| crystal | system | theory | remark | result |
|---|---|---|---|---|
| amorphous InGaZnO4 (a-InGaZnO4) | In atom (neighbours O at 2.12, 2.15, 2.16, 2.20 and 2.28 Å; nearest metal Ga at 3.19 Å; 2.05 Å from the defect) at an O vacancy (charge +1; the missing O was bonded to 3 In; nearest metals In at 1.9 Å, In at 2.0 Å, In at 2.2 Å, Zn at 3.1 Å and In at 3.2 Å) | LAK on r²SCAN geometries | not checked against measurements; a learned potential made the glass; it may ionize in a larger cell; the isotropic part lacks core polarization; this form is never the stable one in HSE06 | Fermi contact term for ¹¹⁵In 268 MHz; smallest-magnitude eigenvalue of the In-115 hyperfine matrix 252 MHz; ¹¹⁵In HFCC (intermediate-magnitude principal component) 254 MHz; ¹¹⁵In A-tensor principal value (largest by absolute value) 299 MHz |
| single Au adatom on a free-standing pristine 1H-WS2 monolayer | at the first-order saddle point of the penetration path | r²SCAN+rVV10 | - | distance from the sheet's mid-plane 0.00 angstrom; QTAIM charge of Au -0.22 e; Hirshfeld magnetic moment of Au 0.08 μ_B; net spin magnetization 1 μ_B; closest Au–S distance 2.36 angstrom; closest Au–W distance 2.42 angstrom |